Task: estimate the optB86b-vdW result for the Cl_O defect (site 2 of 8) in magnesium niobium oxide (MgNb3O8) (Cm, no. 8) (12.5% Cl).
Answer: average DOS within approximately ±0.4 eV of the Fermi level 0.368 states/eV per atom

Q: What does mBEEF give for a (001) slab of bismuth gallium oxide (BiGaO3) (P21/c, no. 14) (11.3 Å film)?
A: The IP is 6.13 eV.

Q: What does DFT-HSE06 give for the neutral V_Se defect (next to 2 Al and 1 Ga) in a sheet of gallium aluminum selenide (GaAlSe3) (60-atom cell, from the pure elements) (remark: doubtful: it includes the strain energy of another functional's geometry)?
A: The E_f is 2.60 eV.

Q: What does DFT-r2SCAN give for a (100) slab of barium nickel germanide (BaNiGe) (Pnma, no. 62) (8.8 Å film)?
A: The average DOS within approximately ±0.2 eV of the Fermi level is 0.753 states/eV per atom.

Task: estimate the SCAN result for the (11-20) surface of InGaAlAs3 (P3m1) (6.2 Å film) (remark: doubtful: it includes the strain energy of another functional's geometry).
Answer: surface energy per unit area 0.71 J/m^2

Q: What does DFT-HSE06 give for a (100)-oriented intermetallic TiFe2Al5 surface (I4/mmm, no. 139) (5.9 Å film)?
A: The average DOS within approximately ±0.2 eV of the Fermi level is 0.235 states/eV per atom, the spin polarization near the Fermi level is 0.97 % and the maximum atom-resolved spin moment is 2.988 μ_B.

Q: What does DFT-HSE06 give for a (11-20)-oriented In2Al2AsSb3 surface (P3m1, no. 156) (4.4 Å film)?
A: The electron affinity is 3.48 eV.

Task: estimate the PBEsol+DMFT result for CoFe (Pm-3m).
Answer: largest long-lived d-shell local moment in the paramagnetic state 2.302 μ_B and largest instantaneous d-shell magnetic moment 2.611 μ_B

Q: What does DFT-r2SCAN give for the Si_Ge defect in strontium nickel germanide (Sr2NiGe) (R3m, no. 160) (1 in 7)?
A: The substitutional energy is 0.14 eV.

Q: What does DFT-PBEsol give for intermetallic W6Nb3Mo3Pt4 (Fmm2, no. 42)?
A: The avg. distance from Nb to its 12 NNs is 2.814 Å.

Task: estimate the DFT-HSE06 result for a (100) slab of calcium thallium bromide (CaTl2Br4) (C2/m, no. 12) (18.3 Å film).
Answer: electron affinity 2.48 eV

Task: estimate the DFT-r2SCAN result for a (110)-oriented intermetallic Y5PdCu4 surface (P4/mmm, no. 123) (4.9 Å film) (remark: doubtful).
Answer: average DOS within approximately ±0.2 eV of the Fermi level 0.974 states/eV per atom

Q: What does r2SCAN+SOC give for the Al_Ta defect in rocksalt TaC (Fm-3m, no. 225) (12.5% Al)?
A: The average DOS within approximately ±0.4 eV of the Fermi level is 0.290 states/eV per atom.

Q: What does DFT-PBEsol give for the Si_Ge defect in CdSnGeO4 (Pmc21, no. 26) (1 in 4)?
A: The substitutional energy is -0.90 eV.

Q: What does DFT-r2SCAN give for N substituting for O in Y2Sc6O (Fm-3m) (1 in 4)?
A: The substitutional energy is 2.39 eV.

Q: What does DFT-r2SCAN give for a (11-20)-oriented intermetallic La2Zr3Zn2 surface (R3m, no. 160) (5.1 Å film)?
A: The WF is 3.15 eV.